DFT results

The O–O complex (O_i–O_i) in HfZrO4 (hafnium zirconate) [No. 7] (polar orthorhombic phase, Hf and Zr in alternate (001) planes, charge +2, at a 3-fold site of O, C1 symmetry, local vibrational mode: the 2nd highest of 3, mainly a stretch of O-O) was studied in RPBE at r2SCAN's lattice (remark: its lab check passed, but had no case like this; the structure may be metastable in r2SCAN), where its vibrational wavenumber in the harmonic approximation using a cell with 96 sites and a single k point equals 863 1/cm.

Within HSE06, S on O's site next to a vacancy of Ga in beta-Ga2O3 [C2/m] (on the Ga site with 4 O neighbours at a mean 1.84 Å and the O site with 3 Ga neighbours at a mean 1.87 Å, net spin 1 μB at charge 0 and 0 μB at charge -1) (remark: the same atoms are lower as another defect) is found to have a configuration-coordinate difference ΔQ between the q = 0 and q = -1 equilibrium geometries of 3.38 amu^½ Å and a peak atomic displacement for the 0/-1 charge-state pair of 0.28 Å.